crystal & case & theory & remark & segregation energy ΔE_seg from a bulk Mo substitutional site (negative if bound) [eV] \\
\hline
Ge at a Σ3(110) twist GB in bcc Mo & solute at the most compressed Mo site of the GB, 1 atom per 0.84 nm² & DFT (r2SCAN) & this method missed its lab check & 0.08 \\